Simulation summary

1. C_Hf defect near the interface between amorphous HfO2 and the amorphous SiO2 beneath it, layer: amorphous SiO2, distance from interface 2: 0.1 Å, bonded atoms: 7 O: HISS (remark: one site in one model; includes a wider rearrangement of the stack; not converged with the cell's size; the same calculation in HSE06 missed its lab check) trap energy ET − EV for the 0/-2 transition, with respect to the a-HfO2 valence band 4.30 eV, trap energy ET − EV for the -2/-4 transition, with respect to the a-HfO2 valence band 5.39 eV
2. O vacancy in the vicinity of the a-Al2O3/a-HfO2 interface, layer: amorphous HfO2, distance from interface 1: 4.1 Å, bonded atoms: 3 Hf: r2SCAN (remark: one site in one model; not converged with the cell's size; a lower structure may be missing; the same calculation in HSE06 missed its lab check) trap energy ET − EV for the +2/+1 transition, with respect to the a-HfO2 valence band 2.53 eV